Computed values

When monoclinic tantalum molybdenum nitride TaMo₅N₆ in C2/m, #12 (under uniaxial strain of -2.4% in the [010] direction) is calculated with PBEsol, the density of states within about 0.4 eV of the Fermi energy is 0.429 states/eV per atom, the strain-induced change in total energy is 9.192 meV/atom and the applied uniaxial stress (σ > 0 for tension) is -12.60 GPa.

We ran revPBE on orthorhombic strontium yttrium cobalt oxide SrY₂CoO₅ in Immm, #71 (spin-paired calculation) (remark: doubtful) and found that its density of states within about 0.4 eV of the Fermi energy is 0.403 states/eV per atom.